tetragonal CdKAs [P4/nmm], (1 0 0) surface, 11.3 Å thick by DFT (r2SCAN) → CBM depth below vacuum 2.90 eV
tetragonal ordered Ga<sub>0.6</sub>Al<sub>0.4</sub>As [I-4m2], (1 0 0) surface, 4.0 Å thick by HSE03 → CBM depth below vacuum 3.48 eV
tetragonal BiAgCs<sub>2</sub>Cl<sub>6</sub> [I4/m], (1 0 0) surface, 3.8 Å thick by hybrid DFT (HSE06) → CBM depth below vacuum 5.21 eV
rhombohedral PbAt<sub>2</sub> [R-3m], nanosheet, 3 layers thick by hybrid DFT (HSE06) → CBM depth below vacuum 3.80 eV
orthorhombic Hg<sub>2</sub>MgSSe<sub>2</sub> [Cmc2<sub>1</sub>], (0 1 0) surface, 3.6 Å thick by hybrid DFT (HSE06) → CBM depth below vacuum 3.72 eV
Be4CdTe5 [I-4m2], (100) surface, 6.1 Å film by DFT (PBEsol) → CBM depth below vacuum 4.33 eV
tetragonal ordered ZnSe<sub>0.5</sub>Te<sub>0.5</sub> [I-42d], (1 1 0) surface, 18.6 Å thick by WC → CBM depth below vacuum 3.99 eV
monoclinic Mo<sub>3</sub>S<sub>5</sub>Te [Cm], nanosheet, 2 layers thick by r2SCAN-L (remark: doubtful) → CBM depth below vacuum 3.67 eV
trigonal Ag<sub>2</sub>TeI<sub>6</sub> [P-31m], nanosheet, 4 layers thick by MGGAC → CBM depth below vacuum 4.44 eV
ScCuOS [R-3m], (11-20) surface, 7.2 Å film by DFT-LDA → CBM depth below vacuum 4.16 eV
GaB3N3P [P3m1], (11-20) surface, 4.3 Å film by HSE12s → CBM depth below vacuum 4.17 eV
tetragonal AlAgMg<sub>2</sub>S<sub>4</sub> [I-42m], (1 0 0) surface, 8.5 Å thick by PBEsol+D3(BJ) → CBM depth below vacuum 4.51 eV
tetragonal UK<sub>2</sub>O<sub>4</sub> [I4/mmm], (0 0 1) surface, 13.2 Å thick by hybrid DFT (HSE06) → CBM depth below vacuum 0.79 eV
monoclinic ordered Mg<sub>0.4</sub>Cd<sub>0.6</sub>Te [C2], (1 0 0) surface, 10.2 Å thick by DFT (PBEsol) → CBM depth below vacuum 4.04 eV
orthorhombic ZnSr<sub>2</sub>PAs [Cmc2<sub>1</sub>], (1 1 0) surface, 16.3 Å thick by DFT (r2SCAN) → CBM depth below vacuum 1.71 eV
Si2Te2I [P-1], sheet, 4 layers by r2SCAN+D3(BJ) → CBM depth below vacuum 3.44 eV
Pd<sub>2</sub>GeO<sub>6</sub>, N substitutional on O (N<sub>O</sub>) (next to 2 Ge and 1 Pd) in a sheet, substitution level 1/30 by DFT (PBEsol) (remark: doubtful) → CBM depth below vacuum 6.82 eV
VPtSe4 [C2/m], sheet, 1 layer by r2SCAN+D3(BJ) (remark: doubtful: the cells may differ in a second way, such as a distortion that only some of them made, so their differences needn't come from the stated change) → CBM depth below vacuum 4.78 eV
monoclinic KRbSe<sub>5</sub> [Cm], (0 1 0) surface, 21.0 Å thick by HLE16 (remark: doubtful: the cells may differ in a second way, such as a distortion that only some of them made, so their differences needn't come from the stated change) → CBM depth below vacuum 4.42 eV
tetragonal SnMgK<sub>2</sub>Te<sub>4</sub> [I-42m], (1 0 0) surface, 12.8 Å thick by DFT (r2SCAN) → CBM depth below vacuum 4.16 eV
orthorhombic SrCO<sub>3</sub> [Ama2], (1 1 0) surface, 5.4 Å thick by r2SCAN+D4 → CBM depth below vacuum 1.70 eV
rhombohedral LaNa<sub>3</sub>Cl<sub>6</sub> [R-3], (10-10) surface, 8.1 Å thick by DFT (r2SCAN) → CBM depth below vacuum 3.00 eV
orthorhombic WYN<sub>3</sub> [Ama2], (1 0 0) surface, 7.5 Å thick by r2SCAN+SOC → CBM depth below vacuum 2.27 eV
orthorhombic Zn<sub>2</sub>Hg<sub>3</sub>SeTe<sub>4</sub> [Imm2], (0 1 0) surface, 8.9 Å thick by hybrid DFT (HSE06) → CBM depth below vacuum 3.96 eV
LaYAsSb [R3m], (11-20) surface, 4.3 Å film by r2SCAN+SOC → CBM depth below vacuum 3.16 eV
trigonal Ca<sub>2</sub>H<sub>3</sub>Br [P-3m1], (11-20) surface, 11.6 Å thick by DFT (r2SCAN) → CBM depth below vacuum 1.00 eV
Sr2SiF8 [C2/m], (001) surface, 4.4 Å film by vdW-DF3-opt2 → CBM depth below vacuum 2.09 eV
scheelite-type ZrGeO<sub>4</sub>, (1 0 1) surface, 13.3 Å thick by hybrid DFT (HSE06) → CBM depth below vacuum 1.93 eV
Ga<sub>2</sub>In<sub>6</sub>TeSe<sub>7</sub>, Hg substitutional on In (Hg<sub>In</sub>) (site 3 of 6) in a sheet, substitution level 1/12 by DFT (r2SCAN) → CBM depth below vacuum 5.66 eV
MgPbSnSe3 [P3m1], (11-20) surface, 8.3 Å film by HISS → CBM depth below vacuum 3.28 eV
InS, sheet by DFT (PBEsol) → CBM depth below vacuum 4.58 eV
NaAlSe2 [C2/c], (010) surface, 4.4 Å film by DFT (r2SCAN) → CBM depth below vacuum 2.39 eV